Within DFT-r2SCAN, BaLa₂Hg₃ (P4/mmm) (remark: without LO-TO splitting) is found to have a highest Γ-point phonon frequency of 89 cm⁻¹.

Within MACE-MPA-0 (machine-learned potential), Cd₃Zn₂S₄Se (R3m) (ε_[11-20] = -1.5%, uniaxial) is found to have a strain-induced change in total energy of 0.884 meV per atom and a σ_uniaxial (tensile > 0) of -0.778 GPa.

MgPtPdSn (Pmmm) was studied in HSE12s+SOC, where its computed bandgap energy equals 0.00 eV.

Na₂SrSnCl₆ (R3) was studied in DFT-PBEsol, where its lowest zone-centre optic mode frequency (negative when imaginary) equals 64.39 cm⁻¹, its ⟨ε_∞⟩ equals 3.165, its directionally averaged long-wavelength refractive index equals 1.779 and its Δn (n_e − n_o) equals -0.013.

Within DD-r2SCANH, YSF (Pnma) (in the LaSF lattice) is found to have a computed minimum direct band gap of 4.984 eV.

Pd3In (Pm-3m) was studied in DFT (LDA), where its volume per atom equals 15.2 Å^3/atom.

Within DFT-r2SCAN, Zn₂Hg₄Se₅Te (P3m1) ((10-10) in-plane biaxial strain of +3%) is found to have a volume per atom of 28.9 Å^3/atom.

AgNi₂AlO₄ (I-42m) (+2.4% biaxial strain in (110), no Poisson relaxation) was studied in PBEsol+DMFT, where its highest long-lived on-site d-electron moment in the paramagnetic (PM) phase equals 1.918 μ_B and its largest equal-time local magnetic moment of any d shell equals 1.944 μ_B.

WMo₂Pt (P4₂/mmc) was studied in DFT-PBEsol, where its D(E) averaged from about 0.2 eV below to about 0.2 eV above E_F equals 0.917 states/eV per atom, its isotropic shear modulus μ (Hill approximation) equals 103.2 GPa, its aggregate Young's modulus Y (VRH) equals 277.7 GPa, its elastic stiffness constant C11 equals 558.5 GPa, its elastic stiffness constant C12 equals 174.9 GPa and its elastic stiffness constant C13 equals 168.4 GPa.

Within DFT-HSE06, AgHg2BSe4 (I-4) (+0.8% biaxial strain in the (001) plane) is found to have a computed minimum direct band gap of 0.624 eV, a strain-induced change in total energy of 0.624 meV per atom and an average in-plane stress (σ_xx + σ_yy)/2 (tensile > 0) of 0.517 GPa.

Cs₃H₂Br (P-3m1) was studied in DFT-r2SCAN, where its static k value equals 7.3.

Ge₃Sn₂S₅Se₅ (P3m1) was studied in r2SCAN+D3(BJ), where its theoretical density equals 4.947 g/cc, its average nearest-neighbor distance ⟨d_NN⟩ equals 2.540 angstrom, its lattice parameter a equals 3.601 angstrom, its lattice parameter c equals 30.19 angstrom and its ⟨d⟩ from the Ge site to its 6 NNs equals 2.512 angstrom.

Within MACE-MPA-0+D3(BJ) (machine-learned potential), Na₃TeO₃F₃ (R3) (external pressure of 6 GPa) is found to have a volume per atom of 12.5 Å^3/atom.

Rb₅CuO₂Te (P4/mmm) was studied in LAK (remark: doubtful), where its harmonic mean of the directional hole effective masses equals 2.943 m_0.

Within vdW-DF-cx, CoGe (Pnma) ((010) in-plane biaxial strain of -2%) is found to have a D(E) averaged from about 0.2 eV below to about 0.2 eV above E_F of 0.813 states/eV per atom.

Al2S2ClBr (Cm) was studied in HSE06+D3, where its lowest zone-centre optic mode frequency (negative when imaginary) equals 51.36 cm⁻¹.

MgSe (P42/mnm) was studied in PBEsol+D3, where its computed minimum direct band gap equals 2.647 eV. In the lab, MgSe (zinc blende, F-43m) shows a band gap of 4.05 eV (300 K).

Ca₂PtGaO₆ (R-3) was studied in MACE-MPA-0 (machine-learned potential), where its lowest zone-centre optic mode frequency (negative when imaginary) equals -66.79 cm⁻¹.

Within DFT (LDA), Zr₂V₃Cr (R-3m) (remark: doubtful: it includes the strain energy of another functional's geometry) is found to have an E_f of 0.03 eV per atom.

TaRuGe (P-6m2) was studied in HSE12s, where its D(E) averaged from about 0.2 eV below to about 0.2 eV above E_F equals 0.369 states/eV per atom and its avg. Fermi velocity v_F equals 7.646 10⁵ m/s.

Within PET-MAD-S 1.6 (machine-learned potential), Ta₃WO₆ (R3) is found to have an isotropic shear modulus μ (Hill approximation) of 98.53 GPa, an aggregate Young's modulus Y (VRH) of 259.2 GPa, an elastic stiffness constant C11 of 322.8 GPa, an elastic stiffness constant C12 of 171.9 GPa, an elastic stiffness constant C13 of 168.7 GPa and an elastic stiffness constant C33 of 471.2 GPa.

ordered Mg₀.₇₅Zn₀.₂₅O (Pm-3m) was studied in DFT-HSE06, where its computed bandgap energy equals 4.18 eV.

Within DFT-r2SCAN, NbAs₂ (C2/m) ((100) in-plane biaxial strain of +3%) is found to have a lowest zone-centre optic mode frequency (negative when imaginary) of 124.0 cm⁻¹.

Within DFT-r2SCAN, Lu₂BiAsO₈ (C2) is found to have a lattice parameter a of 7.205 angstrom, a cell parameter along the b axis of 11.04 angstrom, a lattice parameter c of 5.066 angstrom, a theoretical density of 8.734 g/cc, an average nearest-neighbor distance ⟨d_NN⟩ of 1.922 angstrom and a conventional-cell β of 134.0 deg.

Within PET-OMAD-S (machine-learned potential), ordered Mg₀.₅Hg₀.₅S (Pmmn) (remark: without LO-TO splitting) is found to have a highest Γ-point phonon frequency of 284 cm⁻¹.

L10 NiFe ((110) in-plane biaxial strain of +0.5%) was studied in LAK, where its computed bandgap energy equals 0.00 eV.

Within DFT-HSE06, GeSn5C2 (R3m) is found to have an E_f of 0.60 eV per atom.

Within DFT-r2SCAN, In₅GaN₆ (P2/m) is found to have an E_f of 0.07 eV per atom.

wurtzite ZnS (P63mc) was studied in PET-OMat-S (machine-learned potential), where its lattice thermal conductivity (κ_xx + κ_yy + κ_zz)/3 at 300 K equals 32.00 W/m·K, its κ_L (⊥ c, 300 K) equals 31.86 W/m·K, its lattice thermal conductivity in the c direction at 300 K equals 32.27 W/m·K and its isotopically pure lattice thermal conductivity κ_pure at 300 K, averaged over x, y and z equals 35.38 W/m·K. Measurements on ZnS (cubic, F-43m) find a thermal conductivity of 27 W/(m K) (single crystal, undoped). Measurements on ZnS (phase not stated) find a thermal conductivity of 27 W/(m K) (grade ZnS(m)). Measurements on ZnS (wurtzite, P63mc) find a thermal conductivity of 27 W/(m K) (in the basal plane).

Within DFT-r2SCAN, ordered W₁.₅Mo₀.₅Ru (Cmmm) (in the Nb₃MoRu₂ lattice) (remark: without LO-TO splitting) is found to have a highest Γ-point phonon frequency of 218 cm⁻¹.

Within rev-vdW-DF2, HfSSe (P3m1) is found to have a volume per atom of 23.2 Å^3/atom.

Within DFT-r2SCAN, Cs₂AgRhCl₆ (Fm-3m) is found to have an E_f of -1.45 eV per atom.